| Formula | System | Method | Remark | Classical barrier to electron trapping by the defect in charge state +1, from configuration-coordinate curves [eV] |
|---|---|---|---|---|
| m-hafnium oxide | point defect Au_i, total spin moment of 0 μB in the +1 charge state and 1 μB in the 0 charge state | HSE | one charge is never the lowest (negative U); from an extrapolated curve; such barriers missed their lab check, and real ones can be far lower | 0.05 |